Formula	Space group	System	Theory	Result
hafnium zirconium nitride (Hf3Zr6N)	Cmc2_1	(010) surface plane, 8.4 Å film	r2SCAN meta-GGA	nearest-neighbor distance averaged over all atoms 2.480 angstrom; separation of the film's two opposite outermost atomic planes 6.406 angstrom; minimum nearest-neighbour distance 2.147 angstrom
CaGa4O7	C2/c	Zn substituting for Ga (site 2 of 2), 1 in 8	r²SCAN+rVV10	substitution energy E_sub 3.6 eV
intermetallic Mg4IrPtAl2	P-6m2	-	PET-OMat-S (machine-learned potential)	G_VRH 47.33 GPa; Young's modulus (Voigt–Reuss–Hill average) 121.0 GPa; stiffness matrix element C11 174.8 GPa; stiffness matrix element C12 85.76 GPa; stiffness matrix element C13 50.36 GPa; stiffness matrix element C33 123.0 GPa
ordered YGa0.75Al0.25	Pmm2	neutral Y_Ga center (site 3 of 3), 32-atom cell	DFT-LDA	electronic DOS in a window of about ±0.4 eV centered on the Fermi energy 0.887 states/eV per atom